Relaxed structures from a DFT study of S on P's site at the In core of the perfect 60° dislocation in InP (F-43m)

They can include metastable forms and reference structures, such as a clean host or a free molecule. Learned potentials proposed many of the starting structures, and made any amorphous part.

The defect in the dipole's cell (In288P287S, charge +1), relaxed in r2SCAN:
576
Lattice="19.6787 -20.5315 -0.9592 23.5939 20.5315 0.4259 0 0 16.707" pbc="T T T"
P 23.934 -3.848 -0.062
In 19.05 -2.979 -0.067
In 26.343 -2.991 -0.056
P 16.709 -3.883 0.04
P 21.712 -7.256 0.125
P 29.092 -7.189 0.137
In 24.117 -6.41 0.091
P 31.577 -3.568 0.091
P 21.517 -17.532 0.212
In 23.976 -16.656 0.205
P 24.139 -14.089 0.225
In 26.585 -13.257 0.229
P 26.646 -10.669 0.192
In 21.778 -9.817 0.201
In 29.08 -9.804 0.216
In 16.907 -6.421 0.208
In 31.517 -6.225 0.191
P 11.416 -0.629 0.243
In 16.81 -16.68 0.272
P 16.951 -14.127 0.339
In 19.346 -13.241 0.264
P 19.379 -10.685 0.262
In 14.623 -9.848 0.399
P 14.55 -7.319 0.41
In 34.202 -2.892 0.409
P 12.243 -10.712 0.537
In 12.06 -3.083 0.455
In 9.828 -6.616 0.643
P 42.138 -0.464 0.586
In 37.473 0.433 0.618
P 35 -0.417 0.698
P 7.412 -7.331 0.768
P 9.801 -4.129 0.803
P 38.004 2.953 0.772
In 5.358 -2.929 0.933
In 33.451 4.067 0.944
In 35.861 7.304 0.892
P 33.442 6.572 1.004
P 6.04 -0.446 1.143
In 1.319 0.469 1.107
P 31.092 3.186 1.073
In 31.019 10.686 1.108
In 8.575 0.385 1.165
P 9.213 2.9 1.194
In 28.662 7.354 1.176
P 28.619 9.877 1.208
In 11.793 3.604 1.278
P 11.772 6.253 1.255
P 26.312 6.422 1.303
In 14.183 7.207 1.319
P 14.21 9.824 1.256
P 21.489 9.809 1.341
In 16.641 10.674 1.324
In 23.885 10.697 1.306
P 16.726 13.256 1.327
P 23.953 13.251 1.346
In 26.348 14.158 1.299
P 16.853 2.951 1.441
In 26.448 3.876 1.356
P 19.113 6.385 1.38
In 21.514 7.246 1.368
In 19.17 14.094 1.367
P 19.402 16.654 1.436
P 26.543 16.703 1.396
In 21.859 17.552 1.439
P 14.919 -0.559 1.467
P 24.108 2.958 1.467
In 19.258 3.817 1.47
In 17.259 0.398 1.63
P 22.161 -0.465 1.72
P 29.321 -0.419 1.71
In 24.524 0.423 1.709
P 20.281 -3.851 2.042
In 22.662 -2.993 2.001
In 31.423 0.859 2.022
P 27.679 -3.803 2.069
In 15.499 -3.008 2.11
In 30.119 -2.895 2.115
P 25.375 -7.244 2.191
In 20.487 -6.403 2.207
In 27.796 -6.381 2.208
In 20.357 -16.658 2.306
P 20.524 -14.101 2.347
In 22.941 -13.232 2.314
P 22.993 -10.666 2.29
P 30.281 -10.724 2.318
In 25.414 -9.819 2.273
P 18.109 -7.277 2.297
P 32.731 -7.162 2.304
P 17.937 -17.57 2.352
In 15.807 -13.235 2.438
In 18.19 -9.823 2.355
P 15.807 -10.697 2.476
In 13.362 -6.479 2.513
In 35.2 -6.387 2.452
P 13.218 -3.959 2.522
P 35.391 -3.811 2.506
In 11.05 -9.909 2.643
In 37.908 -2.995 2.569
P 11.014 -7.402 2.714
P 38.565 -0.49 2.7
In 41.017 0.434 2.68
In 34.047 0.682 2.827
In 6.289 -6.438 2.874
In 8.774 -3.175 2.92
In 36.952 3.92 2.873
P 6.371 -3.906 3.002
P 34.558 3.162 3.01
P 37.014 6.445 2.965
In 32.262 7.376 3.108
P 2.446 -0.425 3.192
In 4.918 0.465 3.226
In 29.919 4.05 3.173
P 32.217 9.887 3.182
P 9.524 -0.734 3.284
P 5.479 2.995 3.251
In 7.99 3.797 3.278
P 8.105 6.383 3.282
P 29.869 6.558 3.25
In 10.568 7.186 3.33
In 13.005 10.745 3.329
In 27.449 10.731 3.307
In 13.553 0.253 3.43
P 13.135 2.838 3.388
P 27.648 3.011 3.449
P 15.448 6.366 3.422
In 25.115 7.279 3.393
P 17.863 9.807 3.418
P 25.07 9.829 3.385
In 20.277 10.669 3.425
P 27.483 13.265 3.372
In 22.78 14.121 3.437
In 15.549 3.777 3.497
In 22.893 3.835 3.542
P 22.736 6.393 3.457
In 17.865 7.229 3.453
P 20.366 13.231 3.453
P 23.008 16.673 3.519
In 25.432 17.595 3.494
P 20.515 2.963 3.576
P 18.54 -0.46 3.761
P 25.759 -0.469 3.833
In 20.913 0.417 3.773
In 28.077 0.498 3.76
P 23.934 -3.847 4.115
In 19.05 -2.978 4.11
In 26.343 -2.99 4.121
P 16.71 -3.883 4.217
P 21.712 -7.256 4.301
P 29.091 -7.189 4.314
In 24.117 -6.409 4.268
P 31.575 -3.567 4.267
P 21.517 -17.532 4.389
In 16.809 -16.68 4.449
In 23.976 -16.657 4.382
P 24.139 -14.089 4.402
In 26.584 -13.257 4.406
In 19.346 -13.24 4.441
P 19.379 -10.685 4.439
P 26.644 -10.67 4.369
In 21.779 -9.817 4.377
In 29.077 -9.803 4.392
In 16.907 -6.421 4.385
In 31.514 -6.223 4.366
P 11.416 -0.629 4.42
P 16.951 -14.127 4.516
In 14.624 -9.848 4.576
P 14.551 -7.319 4.587
In 12.059 -3.083 4.632
In 34.199 -2.889 4.585
P 12.244 -10.713 4.714
In 9.827 -6.616 4.821
P 42.138 -0.465 4.763
In 37.47 0.437 4.794
P 7.409 -7.331 4.945
P 34.997 -0.415 4.875
P 38.003 2.955 4.949
P 9.8 -4.129 4.98
In 5.359 -2.929 5.109
In 33.452 4.066 5.12
In 35.861 7.304 5.068
P 31.093 3.186 5.248
P 33.443 6.571 5.18
P 6.04 -0.446 5.319
In 8.575 0.386 5.342
In 1.319 0.469 5.284
In 31.017 10.686 5.287
P 9.214 2.9 5.371
P 11.773 6.254 5.432
In 28.665 7.353 5.352
P 14.212 9.825 5.436
P 28.614 9.876 5.386
In 11.793 3.604 5.454
In 26.451 3.873 5.532
P 26.314 6.42 5.476
In 14.184 7.207 5.493
In 21.508 7.238 5.532
P 21.499 9.803 5.518
In 16.643 10.676 5.495
In 23.891 10.707 5.468
P 16.727 13.256 5.506
P 23.955 13.256 5.516
In 19.169 14.095 5.539
In 26.353 14.16 5.471
P 14.919 -0.558 5.644
P 16.853 2.951 5.617
P 24.107 2.964 5.645
In 19.258 3.812 5.643
P 19.11 6.382 5.55
P 19.403 16.652 5.616
P 26.544 16.705 5.571
In 21.86 17.551 5.614
In 17.259 0.398 5.806
P 22.161 -0.463 5.897
P 29.322 -0.42 5.886
In 24.524 0.425 5.887
P 20.282 -3.85 6.219
P 27.679 -3.803 6.245
In 22.663 -2.992 6.178
In 31.422 0.859 6.2
In 15.499 -3.008 6.287
In 30.118 -2.895 6.292
In 25.413 -9.819 6.45
P 25.375 -7.244 6.368
In 20.488 -6.402 6.384
In 27.795 -6.382 6.385
P 17.937 -17.57 6.528
In 20.357 -16.658 6.483
P 20.524 -14.101 6.524
In 22.941 -13.232 6.49
P 22.992 -10.666 6.467
P 30.278 -10.724 6.494
In 18.19 -9.823 6.532
P 18.11 -7.276 6.474
P 32.728 -7.16 6.48
In 15.807 -13.234 6.615
In 35.194 -6.382 6.625
P 15.808 -10.697 6.653
In 13.362 -6.479 6.689
P 13.218 -3.959 6.699
P 35.389 -3.807 6.682
In 37.904 -2.989 6.744
In 11.051 -9.909 6.819
P 11.014 -7.402 6.891
P 38.563 -0.486 6.875
In 41.016 0.435 6.856
In 34.047 0.682 7.006
In 6.287 -6.439 7.052
In 8.773 -3.176 7.097
In 36.952 3.92 7.05
P 37.014 6.446 7.142
P 6.369 -3.907 7.179
P 34.558 3.162 7.187
In 29.921 4.049 7.35
In 32.264 7.376 7.285
P 2.446 -0.426 7.369
In 4.919 0.465 7.403
P 5.479 2.994 7.428
P 29.871 6.557 7.426
P 32.218 9.887 7.357
P 9.523 -0.734 7.461
In 7.99 3.797 7.455
P 8.105 6.383 7.459
In 10.568 7.186 7.507
In 13 10.747 7.504
In 20.24 10.702 7.531
In 27.449 10.73 7.487
P 27.477 13.264 7.55
In 13.554 0.254 7.608
P 13.137 2.839 7.566
P 27.65 3.009 7.625
P 15.448 6.368 7.6
P 22.741 6.406 7.626
In 17.865 7.221 7.622
In 25.131 7.268 7.573
P 17.86 9.802 7.607
P 25.058 9.82 7.553
P 20.371 13.24 7.642
In 22.79 14.127 7.604
In 15.55 3.777 7.673
In 22.895 3.832 7.722
P 23.008 16.675 7.697
In 25.434 17.595 7.671
P 20.515 2.968 7.753
P 18.542 -0.457 7.938
In 28.079 0.496 7.937
P 25.76 -0.47 8.008
In 20.914 0.419 7.951
P 23.934 -3.847 8.292
In 19.051 -2.977 8.287
In 26.343 -2.991 8.298
In 24.117 -6.409 8.445
P 16.71 -3.881 8.394
P 31.575 -3.567 8.444
P 26.644 -10.67 8.545
P 21.712 -7.256 8.478
P 29.09 -7.189 8.491
In 31.514 -6.223 8.544
P 21.517 -17.532 8.566
In 16.809 -16.679 8.626
In 23.975 -16.657 8.558
P 24.138 -14.09 8.578
In 26.584 -13.257 8.583
In 19.346 -13.24 8.618
P 19.38 -10.684 8.616
In 21.779 -9.817 8.554
In 29.077 -9.803 8.569
In 16.908 -6.419 8.562
P 11.416 -0.629 8.597
P 16.951 -14.126 8.693
In 14.625 -9.847 8.753
P 14.551 -7.318 8.764
In 12.059 -3.083 8.809
In 34.199 -2.889 8.763
P 12.245 -10.712 8.891
P 42.137 -0.465 8.939
In 9.827 -6.616 8.997
In 37.471 0.437 8.971
P 7.409 -7.331 9.122
P 34.999 -0.415 9.052
P 38.003 2.955 9.126
P 9.8 -4.129 9.157
In 35.862 7.304 9.245
In 5.356 -2.932 9.286
In 33.452 4.066 9.297
P 31.093 3.185 9.426
P 33.443 6.571 9.357
P 6.039 -0.448 9.496
In 8.575 0.385 9.519
In 1.319 0.469 9.461
P 9.214 2.899 9.548
In 28.671 7.352 9.529
In 31.019 10.686 9.462
In 11.793 3.604 9.631
P 11.773 6.254 9.608
P 14.205 9.826 9.609
P 28.615 9.875 9.562
In 26.454 3.868 9.71
P 19.103 6.4 9.734
P 26.321 6.416 9.656
In 14.183 7.208 9.672
In 21.52 7.151 9.724
S 21.487 9.813 9.695
In 16.627 10.686 9.677
In 23.973 10.722 9.657
P 16.717 13.263 9.68
P 23.936 13.258 9.699
In 19.153 14.106 9.721
In 26.351 14.155 9.652
P 26.539 16.7 9.749
P 14.922 -0.554 9.821
P 16.857 2.959 9.795
P 24.109 2.961 9.821
In 19.263 3.814 9.825
P 19.399 16.659 9.789
In 21.858 17.552 9.793
In 17.263 0.402 9.984
P 22.162 -0.464 10.074
P 29.322 -0.42 10.064
In 24.525 0.422 10.063
P 20.282 -3.85 10.395
P 27.679 -3.804 10.422
In 22.663 -2.993 10.355
In 31.424 0.858 10.376
P 25.375 -7.244 10.545
In 15.5 -3.005 10.463
In 30.118 -2.896 10.47
P 22.992 -10.666 10.644
In 25.413 -9.819 10.627
In 20.488 -6.402 10.56
In 27.796 -6.382 10.562
P 17.937 -17.57 10.705
In 20.357 -16.658 10.66
P 20.524 -14.101 10.701
In 22.941 -13.232 10.667
P 30.278 -10.724 10.671
In 18.19 -9.823 10.709
P 18.11 -7.276 10.65
P 32.728 -7.161 10.657
In 15.807 -13.234 10.792
P 15.808 -10.697 10.829
In 35.193 -6.383 10.81
In 13.363 -6.478 10.866
P 13.22 -3.958 10.875
P 35.389 -3.807 10.859
In 37.904 -2.989 10.924
In 11.051 -9.908 10.995
In 41.016 0.435 11.034
P 11.015 -7.402 11.067
P 38.563 -0.486 11.053
In 6.287 -6.44 11.228
In 34.048 0.682 11.182
In 36.952 3.92 11.228
In 8.773 -3.176 11.273
P 37.014 6.446 11.319
P 6.369 -3.907 11.356
P 34.558 3.162 11.364
P 2.445 -0.426 11.545
In 29.922 4.048 11.527
In 32.264 7.376 11.462
P 32.218 9.887 11.534
P 9.523 -0.734 11.638
In 4.918 0.465 11.579
P 5.479 2.994 11.604
In 7.99 3.797 11.632
P 8.105 6.383 11.635
P 29.872 6.556 11.605
P 13.136 2.839 11.742
In 10.568 7.186 11.684
In 25.132 7.267 11.747
In 13 10.747 11.684
In 27.448 10.729 11.661
P 27.477 13.263 11.729
In 13.554 0.254 11.785
P 27.65 3.01 11.805
P 15.447 6.367 11.777
P 22.743 6.405 11.826
In 17.864 7.22 11.828
P 17.857 9.8 11.758
P 25.056 9.82 11.751
P 20.37 13.238 11.793
In 22.789 14.125 11.81
P 20.515 2.968 11.932
In 15.549 3.776 11.854
In 22.895 3.831 11.896
In 20.235 10.698 11.861
P 23.008 16.674 11.873
In 25.433 17.595 11.85
P 18.542 -0.457 12.115
In 20.914 0.418 12.127
In 28.079 0.496 12.115
P 25.761 -0.471 12.185
P 23.934 -3.848 12.469
In 19.051 -2.977 12.463
In 26.344 -2.992 12.475
In 24.117 -6.41 12.622
P 16.71 -3.881 12.57
P 31.575 -3.568 12.622
P 21.517 -17.532 12.742
In 23.976 -16.657 12.735
P 26.644 -10.67 12.722
In 21.779 -9.817 12.731
In 29.078 -9.804 12.747
P 21.713 -7.256 12.655
P 29.091 -7.189 12.668
In 16.908 -6.419 12.738
In 31.514 -6.224 12.723
In 16.809 -16.68 12.803
P 24.139 -14.09 12.755
In 26.584 -13.257 12.759
In 19.346 -13.24 12.795
P 19.38 -10.685 12.793
P 11.416 -0.629 12.772
P 16.951 -14.127 12.87
In 14.624 -9.847 12.93
P 14.551 -7.318 12.94
In 34.199 -2.889 12.941
In 12.059 -3.083 12.985
P 12.244 -10.713 13.067
P 42.138 -0.465 13.115
In 37.47 0.437 13.149
In 9.826 -6.616 13.173
P 34.997 -0.415 13.229
P 7.409 -7.331 13.298
P 9.8 -4.129 13.333
P 38.003 2.955 13.303
In 35.862 7.304 13.423
In 5.358 -2.929 13.464
In 33.452 4.066 13.475
P 33.443 6.571 13.535
In 1.319 0.469 13.637
P 31.093 3.186 13.604
In 31.016 10.686 13.637
P 6.04 -0.446 13.673
In 8.575 0.386 13.696
P 9.213 2.9 13.725
In 28.665 7.352 13.706
P 28.613 9.876 13.737
In 11.793 3.604 13.808
P 11.773 6.254 13.785
P 26.315 6.42 13.836
P 14.212 9.825 13.783
In 26.353 14.159 13.833
In 26.451 3.873 13.887
P 19.11 6.381 13.917
In 14.184 7.207 13.852
In 21.508 7.237 13.913
P 21.499 9.802 13.871
In 16.642 10.675 13.859
In 23.891 10.706 13.85
P 16.726 13.256 13.855
P 23.955 13.255 13.883
In 19.169 14.094 13.902
P 26.543 16.704 13.927
P 14.919 -0.559 13.998
P 16.853 2.951 13.973
P 24.107 2.962 13.997
In 19.258 3.811 14.005
P 19.402 16.652 13.962
In 21.859 17.551 13.972
P 29.322 -0.42 14.242
In 17.259 0.397 14.162
In 24.524 0.424 14.238
P 22.161 -0.464 14.251
In 22.663 -2.992 14.531
P 20.282 -3.85 14.572
P 27.68 -3.804 14.599
In 15.499 -3.008 14.641
In 30.119 -2.896 14.647
In 31.423 0.859 14.555
P 25.375 -7.244 14.722
In 20.488 -6.402 14.737
In 27.796 -6.382 14.739
In 20.357 -16.658 14.836
In 22.941 -13.232 14.844
P 22.993 -10.666 14.821
P 30.281 -10.724 14.847
In 25.414 -9.819 14.804
P 18.109 -7.276 14.827
P 32.732 -7.162 14.833
P 17.937 -17.57 14.881
P 20.524 -14.101 14.877
In 18.19 -9.823 14.885
In 15.807 -13.235 14.969
P 15.807 -10.697 15.006
In 13.362 -6.479 15.042
In 35.2 -6.387 14.984
P 35.391 -3.811 15.035
P 13.218 -3.959 15.052
In 37.908 -2.994 15.099
In 11.05 -9.909 15.171
P 11.014 -7.402 15.243
P 38.565 -0.49 15.228
In 41.017 0.434 15.21
In 6.289 -6.438 15.406
In 34.047 0.682 15.361
In 36.952 3.92 15.405
P 6.371 -3.906 15.533
In 8.774 -3.175 15.45
P 34.558 3.162 15.541
P 37.014 6.445 15.496
In 32.262 7.376 15.639
P 2.445 -0.425 15.723
In 29.919 4.05 15.704
P 32.216 9.887 15.709
P 9.523 -0.734 15.815
In 4.918 0.465 15.757
P 5.479 2.995 15.781
In 7.99 3.797 15.808
P 8.105 6.383 15.812
P 29.869 6.558 15.782
In 27.448 10.73 15.841
P 13.135 2.838 15.919
In 10.568 7.186 15.861
In 25.115 7.279 15.927
P 17.862 9.807 15.947
P 25.07 9.829 15.921
In 13.005 10.745 15.859
P 27.483 13.265 15.906
In 13.554 0.254 15.961
P 27.648 3.011 15.981
In 15.549 3.777 16.03
P 15.448 6.366 15.954
P 22.737 6.393 15.993
In 17.865 7.229 15.996
In 20.276 10.669 15.966
P 20.366 13.23 15.982
In 22.78 14.121 15.979
In 25.431 17.595 16.027
P 20.515 2.963 16.109
In 22.893 3.834 16.075
P 23.008 16.673 16.051
P 18.54 -0.46 16.292
In 20.912 0.417 16.305
In 28.077 0.498 16.291
P 25.759 -0.47 16.361
